Computed values

Task: estimate the rVV10 result for a freestanding sheet of GeSeTe (Pmm2, No. 25) (5 layers) (remark: doubtful).
Answer: vacuum work function 4.83 eV

Q: What does HISS give for the (101) surface of RaFAt (P4/nmm) (8.3 Å film) (remark: doubtful: it includes the strain energy of another functional's geometry)?
A: The surface energy σ is 0.32 J/m^2.

Q: What does hybrid DFT (HSE06) give for Lu6IrO12 (R-3)?
A: The computed bandgap energy is 2.03 eV.

Q: What does DFT (r2SCAN) give for WSiGe (Cmmm, No. 65)?
A: The near-Fermi-level density of states (DOS, window half-width ≈ 0.4 eV) is 0.160 states/eV per atom.

Task: estimate the DFT (r2SCAN) result for substitutional Zn on the Co site (site 1 of 2) in Co2YLa (C2, No. 5) (1 in 14).
Answer: near-Fermi-level density of states (DOS, window half-width ≈ 0.4 eV) 1.065 states/eV per atom

Q: What does r²SCAN+SOC give for Ba2CN2Br2(010) (C2/m, No. 12) (9.2 Å film)?
A: The computed E_g (direct) is 3.544 eV.

Task: estimate the DFT (r2SCAN) result for Mo substituting for Al in L12 TiAl3 (Pm-3m) (1 in 24).
Answer: lattice parameter a 3.958 Å, average distance from the dopant site to its 12 nearest neighbors 2.772 Å and per-atom volume change ΔV/V_0 0.171 %

Task: estimate the DFT (r2SCAN) result for Zn8Pt2Mn(010) (Immm, No. 71) (7.0 Å film) (remark: not the ground state).
Answer: mean NN distance 2.571 Å, slab thickness d between the centres of the outermost atoms 6.003 Å and minimum atomic pair distance r_min 2.521 Å

Task: estimate the DFT (r2SCAN) result for a neutral Ru-on-Mn antisite defect (site 2 of 4) in Ru3Mn8Nb (P3m1, No. 156) (36-atom cell).
Answer: average outward relaxation of the first-neighbor shell around the defect 0.057 Å and largest host-atom relaxation distance 0.061 Å

Q: What does rVV10 give for RhTeCl (C2/m)?
A: The hole eff. mass (directional harmonic avg.) is 0.979 m_e.

Q: What does DFT (r2SCAN) give for AuNa2Rb3Sb2(10-10) (R-3m, No. 166) (8.3 Å film)?
A: The vacuum work function is 2.63 eV.

Task: estimate the DFT (r2SCAN) result for a neutral Au-on-Zn antisite defect in ZnAuY2 (Fm-3m, No. 225) (32-atom cell).
Answer: near-Fermi-level density of states (DOS, window half-width ≈ 0.4 eV) 0.611 states/eV per atom

Q: What does DFT (LDA) give for a neutral vacancy on the Sn sublattice (site 1 of 5) in Sn5AgAu6 (Pm, No. 6) (24-atom cell, from the pure elements) (remark: doubtful: it includes the strain energy of another functional's geometry)?
A: The E_form is 1.82 eV.

Q: What does DFT-PBEsol give for substitutional Co on the Pd site in GaCuPdO4 (Imma, No. 74) (1 in 4)?
A: The energy of substitution is -1.50 eV.

Task: estimate the HSE06+D3 result for a freestanding sheet of ScSb5Se3Te6 (Cm, No. 8) (2 layers).
Answer: mean NN distance 2.865 Å, vertical distance between the top and bottom atoms 17.32 Å and mean interlayer d-spacing 10.21 Å

Q: What does DFT-PBEsol give for AlPt2Ti(110) (P4/mmm, No. 123) (4.0 Å film)?
A: The surface energy σ is 2.00 J/m^2.